Simulation summary

Calculations on thermal ALD of Cu on Cu(111) from [Cu(Me-amd)]2, then AlH3(N(CH3)3) (doses: 10 Pa for 2 s then 100 Pa for 10 s, with 5 s purges, Me-amd: N,N'-dimethylacetamidinate) with a mean-field microkinetic model on optB88-vdW//rev-vdW-DF2 (worse than guessing on published processes) (remark: this model missed its lab check; the precursor already loosens a ligand as it lands; the model has no sink for the precursor's carbon, so any that stays limits growth; the cycles deposit an excess of the co-reactant's metal, off the film's composition, with solid CuAl favoured; the co-reactant alone keeps depositing its own metal) yield a net per-cycle Cu growth at 100 °C of 9.8 atoms/nm².

Calculations on thermal ALD of CuAl2 on Al-terminated θ-CuAl2(001) from Cu(hfac)2, then Al(CH3)3 (doses: 10 Pa for 2 s then 100 Pa for 10 s, with 5 s purges, hfac: hexafluoroacetylacetonate) with a mean-field microkinetic model on rev-vdW-DF2 (worse than guessing on published processes) (remark: this model missed its lab check; the precursor already loosens a ligand as it lands; the model has no sink for the precursor's carbon, so any that stays limits growth; saturation is unsure, as dense layers rebuild the surface; the cycles deposit an excess of the co-reactant's metal, with solid C favoured; the co-reactant alone keeps depositing its own metal; not yet steady) yield a net per-cycle Cu growth at 400 °C of 0.080 atoms/nm².